Crystal	Space group	Case	Theory	Result
InGa4AlSb6	P2	neutral Sb vacancy (next to 4 Ga), 24-atom cell	r²SCAN	mean radial shift ⟨Δr⟩ of the defect's first neighbours (negative if inward) -0.073 angstrom; largest atomic shift in the host crystal 0.690 angstrom
Al8 Cu1 Pt1 Rh2	C222	Pd-on-Cu substitution, 1 in 4	r²SCAN	cell parameter a 5.327 angstrom; b 8.403 angstrom; unit-cell edge length c 8.357 angstrom; avg. dopant–NN distance (10 neighbors) 2.621 angstrom; change in cell volume per atom 0.624 %